DFT results

* monoclinic Na3Ba2PaSe6 in No. 12: r2SCAN+rVV10 E_f -1.79 eV/atom
* LiNi(CO3)(SO4) in P21: r2SCAN+U E_f -1.53 eV/atom